DFT results

[r2SCAN+rVV10] Pm-3n V3Sn(110) on P42/mnm TaO2(100): ideal work of separation = 3.18 J m-2, minimum interfacial distance = 1.96 angstrom, ΔΦ (V₃Sn relative to TaO₂) = -0.45 eV
[r2SCAN+rVV10] cubic Cs₂PtCl₆(111)/rhombohedral BaGeF₆(112̄0): ideal work of separation = 0.27 J m-2, minimum interfacial distance = 2.86 angstrom, interface dipole Δ = -0.43 eV
[r2SCAN+rVV10] P21 HfZrO4(001) [ferroelectric hafnia (100)] on R-3m Ge4As2Te7(0001): ideal work of separation = 0.34 J m-2, minimum interfacial distance = 3.15 angstrom, interface dipole Δ = 0.19 eV
[r2SCAN+rVV10] Fm-3m Rb2PbCl6(100) on Pca21 ZrO2(100): ideal work of separation = 0.33 J m-2, minimum interfacial distance = 2.88 angstrom, interface dipole Δ = -1.72 eV
[r2SCAN+rVV10] tetragonal PdS(101)/cubic BP(110): ideal work of separation = 1.60 J m-2, minimum interfacial distance = 1.91 angstrom, interface dipole Δ = 0.09 eV
[r2SCAN+rVV10] TiSi₂(001) (Cmcm)/cubic CaSe(100) (remark: this method failed a lab check: work of separation): ideal work of separation = 0.59 J m-2
[r2SCAN+rVV10] tetragonal CdSnP₂(110)/tetragonal AlInAs₂(112) [zincblende (110)], coincidence cell 2: work of separation W_sep = 1.63 J m-2, minimum distance across the interface = 2.35 angstrom, interface dipole Δ = 0.07 eV
[r2SCAN+rVV10] Cu₃Au(111)/TiSi₂(010) (C49 structure): ideal work of separation = 2.70 J m-2, Wad (capped at 2γ_metal) = 2.70 J m-2, equilibrium contact angle = 49 degrees, interfacial separation = 1.83 angstrom